{"formula": "bare Ru(0001)", "case": "surface Ru atom (bonded to 9 Ru, and to O of the adsorbate; level with the adsorbate-free surface's top heavy atom) beside intact adsorbed BuOH, coverage 0.99 per nm²", "xc": "r2SCAN on r2SCAN+rVV10 geometries", "Bader atomic charge q(Ru) in the electronic ground state [e]": 0.11, "Bader charge of Ru with the core hole (hole charge included) [e]": -0.17}
{"formula": "Si₂Cl₆/hydroxylated bixbyite Y₂O₃(111), bridging OH density 3.1 nm⁻²", "case": "coverage 0.52 per nm², intact", "xc": "ωB97M-V//r2SCAN+rVV10", "remark": "not checked against measurements; partly dissociated, with a bond stretched by over 18%; at best metastable, as a reacted form is lower in r2SCAN+rVV10", "ΔE_ads (negative means binding) [eV]": -2.97}
{"formula": "H/Si(111) at 1 ML coverage (one H atop each surface Si)", "case": "band of the scissor of CH2 bonded to C and N (mixed with the antisymmetric deformation of CH3 bonded to C; 2 modes per cell) at the reacting site after the step Si-H* + Hf(NEtMe)4 → Si-Hf(NEtMe)3* + HNEtMe, 1.2 nm² cell", "xc": "DFT-PBEsol", "remark": "the product may have lower forms", "intensity-weighted average harmonic wavenumber [1/cm]": 1424}
{"formula": "gas-phase dissociation BCl3(NCMe)⁺ → BCl3⁺ + MeCN", "case": "NCMe: acetonitrile", "xc": "ωB97M-V//ωB97X-D3(BJ)", "remark": "not checked against measurements", "dissociation energy D_0 [eV]": 2.16}
{"formula": "TaI₅ + N₂H₄ → Ta(NH₂NH)I₄ + HI TS (protolysis, gas phase)", "case": "singlet path, step 2 of 2", "xc": "ωB97X-D3(BJ)", "interatomic distance R(Ta-I) for the bond cleaved during the reaction [angstrom]": 4.75, "Mayer bond index of the Ta-I bond that the reaction cleaves": 0.03, "interatomic distance R(H-N) for the bond cleaved during the reaction [angstrom]": 1.55, "Mayer bond index of the H-N bond that the reaction cleaves": 0.17, "Ta–N distance (bond formed in the reaction) [angstrom]": 2.06, "Mayer bond order for the tantalum–nitrogen bond established in the course of the reaction": 1.41}
{"formula": "C11b WSi₂ (1 0 -1)/(-3 3 -2) 83° asymmetric grain boundary", "xc": "DFT-r2SCAN", "largest Voronoi-vertex distance to the nearest nucleus [angstrom]": 2.10}
{"formula": "Cu₂O(100) (native Cu oxide model, 5.6 bridging OH/nm²) vs. a-SiO₂ (4.1 OH/nm²)", "case": "initial uptake of MoCl5 after the inhibitor (dimethylamino)trimethylsilane (100 Pa; a full layer wherever it stays), precursor at 10 Pa", "xc": "transition-state theory on rev-vdW-DF2//r2SCAN+rVV10 (no better than guessing on published processes)", "remark": "this method missed its lab check on sticking probabilities; first steps on ideal surfaces, not a film's selectivity; one patch of a glass that a learned potential made; the slab has a lower form; this approach missed its lab check on selectivity; uptake on oxidised Cu is rough", "log10(rate on oxidised Cu / rate on SiO₂) at 250 °C": -2.1}
{"formula": "gaseous Fe(CO)4(PH3)", "case": "name: tetracarbonyl(phosphine)iron", "xc": "binary-encounter-Bethe (BEB) theory on Hartree-Fock orbitals with an ωB97M-V threshold", "remark": "not checked against measurements; its ionization threshold is unsure; Hartree-Fock's electronic state may differ from DFT's", "total electron ionization cross section at 8 eV [Å²]": 0.0490, "total electron ionization cross section at 10 eV [Å²]": 0.459, "total electron ionization cross section at 12 eV [Å²]": 0.848, "total electron ionization cross section at 15 eV [Å²]": 1.63, "total electron ionization cross section at 20 eV [Å²]": 4.09, "total electron ionization cross section at 30 eV [Å²]": 9.50}
{"formula": "a-InGaZnO₄ (cooling rate 3 K/ps)", "case": "O atom (bonded to 1 Ga and 3 Zn at 1.95 to 2.02 Å), defect-free, quenched sample 4", "xc": "HSE06 on r2SCAN geometries", "remark": "such values missed their lab check; a learned potential made the glass; the sign means little, as η is near 1", "¹⁷O QCC (C_Q) [MHz]": 2.20}
{"formula": "methylated a-SiO₂ (SiOCH model) with 2.8 Si-CH₃ and 1.4 OH per nm²", "case": "reaction O-H* + TiCl4 → O-TiCl3* + HCl, 1.45 nm² cell, gas at 10 Pa", "xc": "transition-state theory on r2SCAN+rVV10", "remark": "this method missed its lab check on sticking probabilities; one patch of a glass that a learned potential made; the slab may have a lower form", "log10(net TOF / s⁻¹) at 150 °C, without competing reactions": 0.4, "log10(net TOF / s⁻¹) at 250 °C, without competing reactions": 0.3, "log10(net TOF / s⁻¹) at 350 °C, without competing reactions": 0.3, "log10(net TOF / s⁻¹) at 450 °C, without competing reactions": 0.2}
{"formula": "barium gallium germanide BaGaGe", "sg": "No. 194", "case": "r2SCAN structure", "xc": "HSE06 + Boltzmann transport with a constant mean free path", "remark": "the same calculation in r2SCAN missed its lab check", "apparent carrier conc. n_Hall at 295 K (from magnitude of avg. RH) [×10²² cm⁻³]": 2.13, "μH/λ at 295 K (mean free path λ in nm) [cm²/Vs]": 1.14}
{"formula": "interstitial O near the interfaces of the HfO₂/SiO₂ stack on Si(001)", "case": "1.1 Å into the amorphous SiO2 from interface 1, the upper (001) face of Si against SiO2, bonded to 2 Si at charge 0, bonded to 2 Si at charge -2", "xc": "TASK", "remark": "one site in one model; one charge is only metastable; the defect moves or rebonds away from this site; not converged with the cell's size; its depth differs with its charge; the same calculation in HSE06 missed its lab check", "thermodynamic charge-state transition energy (0/-1) from the top of the silicon valence band [eV]": 5.42, "thermodynamic charge-state transition energy (-1/-2) from the top of the silicon valence band [eV]": -3.68}
{"formula": "gas-phase reaction Rh(Me-amd)(CO)2 → Rh(CO)2 + Me-amd", "case": "Me-amd: N,N'-dimethylacetamidinato", "xc": "ωB97M-V//PBE0-D3(BJ)", "remark": "not checked against measurements; unsure, as CCSD(T) disagrees", "bond dissociation enthalpy at 298 K [kJ/mol]": 369.4, "reaction Gibbs free energy at 298 K and 1 bar [kJ/mol]": 311, "reaction Gibbs free energy at 500 K and 1 bar [kJ/mol]": 269, "reaction Gibbs free energy at 700 K and 1 bar [kJ/mol]": 226}
{"formula": "isolated neutral O–Hg atom pair", "case": "lowest electronic state found, classical scattering by the repulsive part of the potential, by centre-of-mass energy", "xc": "scalar-relativistic CCSD(T)", "remark": "not checked against measurements", "elastic momentum-transfer cross section Qm at 100 eV [Å²]": 3.13, "elastic momentum-transfer cross section Qm at 300 eV [Å²]": 1.91, "elastic momentum-transfer cross section Qm at 1000 eV [Å²]": 0.992, "elastic momentum-transfer cross section Qm at 3000 eV [Å²]": 0.480}
{"formula": "SiH(CH₃)₃ + SiH₄ → CH₃Si(CH₃)₂SiH₃ + H₂ (silylation, gas phase)", "xc": "ωB97X-D3(BJ)", "ΔrS(298 K, 1 bar) [J/(mol K)]": -14.3, "zero-point vibrational energy contribution to the heat of reaction [kJ/mol]": -11.8}
{"formula": "uncovered (111) face of rhodium", "case": "Cl atom (in Cl2Si; bonded to Si, and to Rh of the surface; one of 2 alike) of reacted Si2Cl6 (split into 2 × Cl2Si (on Rh) and 2 × Cl (on Rh)), coverage 1.01 per nm²", "xc": "RPBE ΔSCF on r2SCAN+rVV10 geometries", "remark": "its lab check passed, but had no case like this; other products may be lower", "binding energy Eb of the chlorine 2p3/2 level with respect to the Fermi energy after calibration to one experimental line [eV]": 198.80}